First-principles data

When HgTe in F-43m is calculated with GGA-PBE, the lattice constant a is 6.656 Å, the density is 7.392 g/cm³, the mean distance to the nearest neighbour is 2.882 Å and the shortest distance between two atoms is 2.882 Å. As measured, HgTe (F-43m) has a = 6.46 Å (coloradoite, cubic) and a density of 8120 kg/m³ (cubic).